With PBEsol + Kubo-Greenwood, we obtain for random substitution of silicon by hafnium in NiSi (nickel monosilicide) (#62) (concentration 6% on the silicon sublattice, 3.1 per 100 sites overall, frozen ions, orientationally averaged) (remark: many defects may have changed form on relaxing) a ρ_res of 63.3 uOhm cm and a residual resistivity per unit defect concentration of 20 μΩ cm per % of sites.